First-principles data

HSE06 run on TiW₃ in No. 225 (remark: doubtful: it includes the strain energy of another functional's geometry) finished: ΔE_f = -0.02 eV atom⁻¹
HSEsol run on gallium selenide (GaSe) in No. 12 finished: calculated minimum direct band gap = 2.018 eV; vs measured: GaSe (ε, P-6m2): smallest direct gap 2.13 eV (single crystal, 4.2 K, magneto-optical absorption)
SevenNet-0 (machine-learned potential) run on BaSeCl in Immm finished: atomic volume = 34.7 Å3/atom
HSE06 run on YbNi4Au in F-43m (remark: doubtful) finished: atomic volume = 14.3 Å3/atom
MACE-MPA-0 (machine-learned potential) run on Lu₄Si₃GeO₁₄ in No. 6 finished: B_0 = 114 GPa
r2SCAN run on Cu2In2STeSe2 in C2 finished: maximum zone-centre vibrational frequency of the computational cell = 288.2 cm-1, enthalpy of mixing ΔH_mix from the C2 end members Cu₂In₂SSe₃ and Cu₂In₂STe₃ = 5.128 meV atom⁻¹
PBEsol run on Ga₂SeTe₂ in No. 9, -1.5% equibiaxial strain in (010) (remark: doubtful) finished: low-frequency dielectric constant = 13.9
PET-OMAD-S (machine-learned potential) run on InGaTe in No. 156, [0001] axis strained uniaxially by -2% finished: lowest zone-centre optic mode frequency (negative when imaginary) = 72.24 cm-1